Computed values

Calculations on cubic Fe$_3$Pd$_{13}$ (Im$\bar{3}$m) with r2SCAN meta-GGA yield a density of 11.08 g/cm³, an energy above competing phases of 17 meV/atom, a cohesive energy of 4.33 eV/atom and a states at Fermi level of 0.80 per eV per atom. Calculations on tetragonal ZrSnTe (P4/nmm) with r2SCAN+rVV10 yield a formation energy of -0.8 eV/atom. With r2SCAN meta-GGA, we obtain for TaON (C2/m) a shear modulus of 80 GPa and a Young's modulus of 217 GPa. Calculations on monoclinic Ca$_3$Al$_2$P$_4$ (C2/c) with r2SCAN meta-GGA yield a density of 2.47 g/cm³, an energy above competing phases of -35 meV/atom and a cohesive energy of 4.19 eV/atom. Experimentally, it has a density of 2.474 g/cm³ (monoclinic, 200 K, calculated from X-ray cell). With r2SCAN+rVV10, we obtain for orthorhombic K$_2$Pd$_3$Te$_4$ (Fmmm) a volume of 29 Å³/atom. With derived from HSE06, and from the study of doping limits (r2SCAN+rVV10, against HSE06's band edges), we obtain for orthorhombic Ba$_2$P$_2$S$_5$ (Pca2$_1$) a span between the two doping limits of 0.21 eV. Calculations on the monoclinic Y$_8$Rh$_5$C$_{12}$ (010) surface (C2/m) with r2SCAN meta-GGA yield a work function of 4.0 eV. With r2SCAN meta-GGA, we obtain for Ni4Pt4Ga (I4/mmm) a formation energy of -0.3 eV/atom.